First-principles data

Crystal & System & Method & Remark & Result \\
\hline
GaN(0001), with OH on three in four of the top Ga atoms and H2O on the rest & bis(ethylcyclopentadienyl)ruthenium adsorbed, 1.05 nm² cell & transition-state theory on optB88-vdW//r2SCAN+rVV10 & not checked against measurements; the polar slab has an unscreened field; the slab has a lower form & molecular desorption activation energy from the local Arrhenius slope at 250 °C 0.88 eV; log10 k_des (k_des in s⁻¹) for desorption of the intact molecule at 150 °C 7.1; log10 k_des (k_des in s⁻¹) for desorption of the intact molecule at 250 °C 9.1; log10 k_des (k_des in s⁻¹) for desorption of the intact molecule at 350 °C 10.5; log10 k_des (k_des in s⁻¹) for desorption of the intact molecule at 450 °C 11.4 \\
pristine NiSi(010) in the Pnma setting, where b is the smallest lattice parameter & MoO2Cl2 adsorbed on a full inhibitor layer of aniline (bound by aniline → C6H6N* + H*; 2.7 per nm²), less one molecule per cell,, 1.13 nm² cell & transition-state theory on rev-vdW-DF2//r2SCAN+rVV10 & not checked against measurements; the slab has a lower form; with estimated vibrations & molecular desorption activation energy from the local Arrhenius slope at 400 °C 2.25 eV; log10 k_des (k_des in s⁻¹) for desorption of the intact molecule at 250 °C -3.5; log10 k_des (k_des in s⁻¹) for desorption of the intact molecule at 400 °C 1.3; log10 k_des (k_des in s⁻¹) for desorption of the intact molecule at 550 °C 4.4 \\
bare TaN(100), cubic phase, distorted & pyridine adsorbed, 1.54 nm² cell & transition-state theory on r2SCAN+rVV10 & not checked against measurements; a structure isn't fully relaxed; the ideal slab's distortion is peculiar to this cell & molecular desorption activation energy from the local Arrhenius slope at 250 °C 2.51 eV; log10 A (s⁻¹), molecular desorption, 250 °C 18.5; log10 k_des (k_des in s⁻¹) for desorption of the intact molecule at 150 °C -11.4; log10 k_des (k_des in s⁻¹) for desorption of the intact molecule at 250 °C -5.7; log10 k_des (k_des in s⁻¹) for desorption of the intact molecule at 350 °C -1.8; log10 k_des (k_des in s⁻¹) for desorption of the intact molecule at 450 °C 1.0 \\
clean W(110) surface & HfCl4 adsorbed on a full inhibitor layer of phenol (bound by phenol → C6H5O* + ½ H2; 2.7 per nm²), 1.48 nm² cell & transition-state theory on optB88-vdW//r2SCAN+rVV10 & not checked against measurements; with estimated vibrations & molecular desorption activation energy from the local Arrhenius slope at 250 °C 0.81 eV; log10 k_des (k_des in s⁻¹) for desorption of the intact molecule at 150 °C 8.1; log10 k_des (k_des in s⁻¹) for desorption of the intact molecule at 250 °C 10.0; log10 k_des (k_des in s⁻¹) for desorption of the intact molecule at 350 °C 11.2 \\
(101) face of α-cristobalite (SiO2) bearing 4.9 OCH3 groups per square nanometer & MoOCl4 adsorbed, 1.63 nm² cell & transition-state theory on optB88-vdW//r2SCAN+rVV10 & not checked against measurements & molecular desorption activation energy from the local Arrhenius slope at 250 °C 0.67 eV; log10 k_des (k_des in s⁻¹) for desorption of the intact molecule at 150 °C 9.4; log10 k_des (k_des in s⁻¹) for desorption of the intact molecule at 250 °C 10.9; log10 k_des (k_des in s⁻¹) for desorption of the intact molecule at 350 °C 11.9; log10 k_des (k_des in s⁻¹) for desorption of the intact molecule at 450 °C 12.6 \\
hydroxylated wurtzite ZnO(0001), with 5.6 bridging OH per nm² & HfCl4 adsorbed on a full inhibitor layer of (dimethylamino)trimethylsilane (bound by SiMe3(NMe2) + H* → SiC3H9* + C2H7N; 2.8 per nm²), less one molecule per cell,, 1.44 nm² cell & transition-state theory on HSE06-D3(BJ)//r2SCAN+rVV10 & not checked against measurements; the polar slab has an unscreened field; with estimated vibrations & molecular desorption activation energy from the local Arrhenius slope at 250 °C 3.86 eV; log10 k_des (k_des in s⁻¹) for desorption of the intact molecule at 150 °C -28.1; log10 k_des (k_des in s⁻¹) for desorption of the intact molecule at 250 °C -19.3; log10 k_des (k_des in s⁻¹) for desorption of the intact molecule at 350 °C -13.3 \\
amorphous HfO2 surface bearing 6.7 OH groups per nm² & tris(methylcyclopentadienyl)yttrium adsorbed on a full inhibitor layer of aniline (bound by aniline + OH* → C6H6N* + H2O; 4.2 per nm²), 1.19 nm² cell & transition-state theory on HSE06-D3(BJ)//r2SCAN+rVV10 & not checked against measurements; one patch of a glass that a learned potential made; with estimated vibrations & molecular desorption activation energy from the local Arrhenius slope at 250 °C 0.80 eV; log10 k_des (k_des in s⁻¹) for desorption of the intact molecule at 150 °C 8.7; log10 k_des (k_des in s⁻¹) for desorption of the intact molecule at 250 °C 10.5; log10 k_des (k_des in s⁻¹) for desorption of the intact molecule at 350 °C 11.7 \\
bare a-Al2O3 & bis(ethylcyclopentadienyl)ruthenium adsorbed on a full inhibitor layer of aniline (bound by aniline → C6H6N* + H*; 2.7 per nm²), 1.11 nm² cell & transition-state theory on r2SCAN+rVV10 & not checked against measurements; one patch of a glass that a learned potential made; with estimated vibrations & molecular desorption activation energy from the local Arrhenius slope at 250 °C 1.20 eV; log10 A (s⁻¹), molecular desorption, 250 °C 18.2; log10 k_des (k_des in s⁻¹) for desorption of the intact molecule at 150 °C 4.0; log10 k_des (k_des in s⁻¹) for desorption of the intact molecule at 250 °C 6.7; log10 k_des (k_des in s⁻¹) for desorption of the intact molecule at 350 °C 8.5 \\
OH/H-terminated Si(100)-(2×1) (one of each per dimer, all OH on the same side of the dimer row) & RuO4 adsorbed, 1.18 nm² cell & transition-state theory on optB88-vdW//r2SCAN+rVV10 & not checked against measurements; a lower, reacted state exists; an electron probably moves on adsorption & molecular desorption activation energy from the local Arrhenius slope at 250 °C 0.73 eV; log10 k_des (k_des in s⁻¹) for desorption of the intact molecule at 150 °C 7.4; log10 k_des (k_des in s⁻¹) for desorption of the intact molecule at 250 °C 9.1; log10 k_des (k_des in s⁻¹) for desorption of the intact molecule at 350 °C 10.2; log10 k_des (k_des in s⁻¹) for desorption of the intact molecule at 450 °C 11.0 \\
Mo(110), with half a layer of O in threefold hollows (2×1) & tetrakis(dimethylamido)hafnium adsorbed on a full inhibitor layer of (dimethylamino)trimethylsilane (bound by SiMe3(NMe2) → SiC3H9* + C2H6N*; 1.1 per nm²), less one molecule per cell,, 1.82 nm² cell & transition-state theory on r2SCAN+rVV10 & not checked against measurements; with estimated vibrations & molecular desorption activation energy from the local Arrhenius slope at 250 °C 3.12 eV; log10 A (s⁻¹), molecular desorption, 250 °C 24.4; log10 k_des (k_des in s⁻¹) for desorption of the intact molecule at 150 °C -12.8; log10 k_des (k_des in s⁻¹) for desorption of the intact molecule at 250 °C -5.7; log10 k_des (k_des in s⁻¹) for desorption of the intact molecule at 350 °C -0.9 \\
amorphous MoO3, OH coverage 4.1 nm⁻² (native MoOx model) & tricarbonyl(trimethylenemethane)ruthenium adsorbed on a full inhibitor layer of bis(dimethylamino)dimethylsilane (bound by SiMe2(NMe2)2 + H* → SiC4H12N* + C2H7N; 2.0 per nm²), less one molecule per cell,, 1.46 nm² cell & transition-state theory on rev-vdW-DF2//r2SCAN+rVV10 & not checked against measurements; one patch of a glass that a learned potential made; the reference layer relaxed to a lower form; with estimated vibrations & molecular desorption activation energy from the local Arrhenius slope at 250 °C 0.66 eV; log10 k_des (k_des in s⁻¹) for desorption of the intact molecule at 150 °C 9.7; log10 k_des (k_des in s⁻¹) for desorption of the intact molecule at 250 °C 11.2; log10 k_des (k_des in s⁻¹) for desorption of the intact molecule at 350 °C 12.2 \\
hydroxylated monoclinic ZrO2(-111), with 4.5 bridging OH per nm² & MoCl5 adsorbed on a full inhibitor layer of butanal (bound by butanal + H* → C4H9O*; 3.0 per nm²), less one molecule per cell,, 1.33 nm² cell & transition-state theory on r2SCAN+rVV10 & not checked against measurements; with estimated vibrations & molecular desorption activation energy from the local Arrhenius slope at 400 °C 1.47 eV; log10 A (s⁻¹), molecular desorption, 400 °C 17.8; log10 k_des (k_des in s⁻¹) for desorption of the intact molecule at 250 °C 3.6; log10 k_des (k_des in s⁻¹) for desorption of the intact molecule at 400 °C 6.8; log10 k_des (k_des in s⁻¹) for desorption of the intact molecule at 550 °C 8.7 \\
pristine (100) surface of TiC & bis(ethylcyclopentadienyl)ruthenium adsorbed, 1.21 nm² cell & transition-state theory on rev-vdW-DF2//r2SCAN+rVV10 & not checked against measurements & molecular desorption activation energy from the local Arrhenius slope at 250 °C 0.77 eV; log10 k_des (k_des in s⁻¹) for desorption of the intact molecule at 150 °C 8.7; log10 k_des (k_des in s⁻¹) for desorption of the intact molecule at 250 °C 10.5; log10 k_des (k_des in s⁻¹) for desorption of the intact molecule at 350 °C 11.6; log10 k_des (k_des in s⁻¹) for desorption of the intact molecule at 450 °C 12.4 \\
wurtzite CoO(0001) with 5.7 bridging OH per nm² (a model of cobalt's native oxide) & (1-ethyl-1,4-cyclohexadiene)(ethylbenzene)ruthenium adsorbed, 1.40 nm² cell & transition-state theory on optB88-vdW//r2SCAN+rVV10 & not checked against measurements; crowded by its periodic images; this method nearly closes the oxide's gap & molecular desorption activation energy from the local Arrhenius slope at 250 °C 1.06 eV; log10 k_des (k_des in s⁻¹) for desorption of the intact molecule at 150 °C 5.8; log10 k_des (k_des in s⁻¹) for desorption of the intact molecule at 250 °C 8.2; log10 k_des (k_des in s⁻¹) for desorption of the intact molecule at 350 °C 9.9; log10 k_des (k_des in s⁻¹) for desorption of the intact molecule at 450 °C 11.0 \\
pristine (100) surface of TiN & tricarbonyl(cycloheptatriene)molybdenum adsorbed on a full inhibitor layer of 3-hexyne (bound by hexyne → C6H9* + ½ H2; 2.8 per nm²), less one molecule per cell,, 1.78 nm² cell & transition-state theory on optB88-vdW//r2SCAN+rVV10 & not checked against measurements; its electronic state is in doubt; with estimated vibrations & molecular desorption activation energy from the local Arrhenius slope at 250 °C 1.31 eV; log10 k_des (k_des in s⁻¹) for desorption of the intact molecule at 150 °C 4.5; log10 k_des (k_des in s⁻¹) for desorption of the intact molecule at 250 °C 7.5; log10 k_des (k_des in s⁻¹) for desorption of the intact molecule at 350 °C 9.6 \\
clean Co(0001) surface & bis(acetylacetonato)dicarbonylruthenium adsorbed, 1.47 nm² cell & transition-state theory on r2SCAN+rVV10 & crowded by its periodic images; the adsorbed molecule has a nearly broken bond & molecular desorption activation energy from the local Arrhenius slope at 250 °C 2.42 eV; log10 A (s⁻¹), molecular desorption, 250 °C 21.7; log10 k_des (k_des in s⁻¹) for desorption of the intact molecule at 150 °C -7.1; log10 k_des (k_des in s⁻¹) for desorption of the intact molecule at 250 °C -1.6; log10 k_des (k_des in s⁻¹) for desorption of the intact molecule at 350 °C 2.1; log10 k_des (k_des in s⁻¹) for desorption of the intact molecule at 450 °C 4.8 \\
hydroxyl-covered hexagonal La2O3(0001) (OH coverage 10.0 nm⁻²) & (cyclopentadienyl)tris(dimethylamido)hafnium adsorbed, 1.20 nm² cell & transition-state theory on ωB97M-V//r2SCAN+rVV10 & not checked against measurements; includes a rearrangement of the surface; the slab has a lower form; the surface has many forms, and lower ones may exist & molecular desorption activation energy from the local Arrhenius slope at 250 °C 1.33 eV; log10 k_des (k_des in s⁻¹) for desorption of the intact molecule at 150 °C 7.1; log10 k_des (k_des in s⁻¹) for desorption of the intact molecule at 250 °C 10.1; log10 k_des (k_des in s⁻¹) for desorption of the intact molecule at 350 °C 12.2 \\
clean Ru(0001) surface & tris(acetylacetonato)rhodium adsorbed on a full inhibitor layer of aniline (bound by aniline → C6H6N* + ½ H2; 1.9 per nm²), 1.57 nm² cell & transition-state theory on rev-vdW-DF2//r2SCAN+rVV10 & not checked against measurements; with estimated vibrations & molecular desorption activation energy from the local Arrhenius slope at 250 °C 0.71 eV; log10 k_des (k_des in s⁻¹) for desorption of the intact molecule at 150 °C 10.3; log10 k_des (k_des in s⁻¹) for desorption of the intact molecule at 250 °C 11.9; log10 k_des (k_des in s⁻¹) for desorption of the intact molecule at 350 °C 13.0 \\
amorphous Si3N4 with 4.3 F and 4.3 NH per nm² & tetrakis(tert-butoxo)hafnium adsorbed, 1.16 nm² cell & transition-state theory on HSE06-D3(BJ)//r2SCAN+rVV10 & not checked against measurements; crowded by its periodic images; one patch of a glass that a learned potential made; the slab has a lower form & molecular desorption activation energy from the local Arrhenius slope at 250 °C 1.27 eV; log10 k_des (k_des in s⁻¹) for desorption of the intact molecule at 150 °C 5.4; log10 k_des (k_des in s⁻¹) for desorption of the intact molecule at 250 °C 8.4; log10 k_des (k_des in s⁻¹) for desorption of the intact molecule at 350 °C 10.3; log10 k_des (k_des in s⁻¹) for desorption of the intact molecule at 450 °C 11.7 \\
bare Cu(111) & bis(cyclopentadienyl)dimethylhafnium adsorbed on a full inhibitor layer of acetylacetone (enol) (bound by Hacac → C5H7O2* + ½ H2; 2.7 per nm²), 1.48 nm² cell & transition-state theory on r2SCAN+rVV10 & not checked against measurements; with estimated vibrations & molecular desorption activation energy from the local Arrhenius slope at 250 °C 0.53 eV; log10 A (s⁻¹), molecular desorption, 250 °C 17.8; log10 k_des (k_des in s⁻¹) for desorption of the intact molecule at 150 °C 11.5; log10 k_des (k_des in s⁻¹) for desorption of the intact molecule at 250 °C 12.7 \\
clean Rh(111) surface & MoF6 adsorbed, 0.99 nm² cell & transition-state theory on rev-vdW-DF2//r2SCAN+rVV10 & this method missed its lab check on desorption; its electronic state is in doubt; r2SCAN+rVV10's magnetism here may be an artefact & molecular desorption activation energy from the local Arrhenius slope at 250 °C 0.79 eV; log10 k_des (k_des in s⁻¹) for desorption of the intact molecule at 150 °C 6.1; log10 k_des (k_des in s⁻¹) for desorption of the intact molecule at 250 °C 7.9; log10 k_des (k_des in s⁻¹) for desorption of the intact molecule at 350 °C 9.1; log10 k_des (k_des in s⁻¹) for desorption of the intact molecule at 450 °C 10.0 \\
clean Ir(111) surface & MoO2Cl2 adsorbed on a full inhibitor layer of butanethiol (bound by BuSH → C4H9S* + ½ H2; 5.7 per nm²), less one molecule per cell,, 1.59 nm² cell & transition-state theory on r2SCAN+rVV10 & not checked against measurements; the adsorbed precursor is ionized, so this holds only at about one per cell; with estimated vibrations & molecular desorption activation energy from the local Arrhenius slope at 400 °C 0.96 eV; log10 A (s⁻¹), molecular desorption, 400 °C 16.4; log10 k_des (k_des in s⁻¹) for desorption of the intact molecule at 250 °C 7.2; log10 k_des (k_des in s⁻¹) for desorption of the intact molecule at 400 °C 9.3; log10 k_des (k_des in s⁻¹) for desorption of the intact molecule at 550 °C 10.5 \\